Computed values

hydroxyl-covered (0001) face of hexagonal La2O3 with an areal density of 10.0 OH nm⁻², reaction O-H* + TaCl5 → O-TaCl4* + HCl (first ligand exchange), 1.20 nm² cell by r2SCAN+rVV10 (remark: the saddle covers only a later part of the step; the saddle may be that of another motion) -> H-Cl distance at the transition state (a bond that the reaction forms) 1.29 Å, Ta-O distance at the transition state (a bond that the reaction forms) 1.74 Å, O-H distance at the transition state (a bond that the reaction breaks) 2.53 Å, Ta-Cl distance at the transition state (a bond that the reaction breaks) 5.38 Å, lower bound on the transition state's imaginary frequency 246 cm-1